Calculated properties

formula & system & method & remark & result \\
\hline
amorphous SiO2 with 4.1 OH per nm² & reaction O-H* + SiH2Me2 → O-SiHMe2* + H2 (first ligand exchange), 1.45 nm² cell & HSE06-D3(BJ)//r2SCAN+rVV10 & not checked against measurements; one patch of a glass that a learned potential made & adsorption energy before reaction (negative if bound) -0.72 eV; reaction energy (from the separated reactants to the separated products) -1.23 eV; reaction energy (from the separated reactants to the separated products, at the best site found) -1.33 eV; reaction energy (from the separated reactants to the adsorbed products, before desorption) -1.30 eV; desorption energy of the gaseous product 0.06 eV \\
Si(110) surface with all other surface sites capped by H & reaction Si3H8(g) → SiH(SiH3)2* + H* (dissociative adsorption) at two bonded surface atoms (bare Si and bare Si), cell cross-section 1.25 nm² parallel to the surface & HSE06-D3(BJ)//r2SCAN+rVV10 & not checked against measurements & adsorption energy before reaction (negative if bound) -0.84 eV; reaction energy (from the separated reactants to the product) -2.77 eV \\
Si0.5Ge0.5(100)-(2×1), with one H on each dimer atom & etch step (*Ge)2GeF2 + HF(g) → (*Ge)GeF3 + *GeH (HF breaking the Ge-Ge back bond; once the site has reacted with 1 HF), 1.22 nm² cell & rev-vdW-DF2//r2SCAN+rVV10 & not checked against measurements; one random arrangement of the alloy & adsorption energy before reaction (negative if bound) -0.42 eV; reaction energy (from the separated reactants to the product) -0.03 eV \\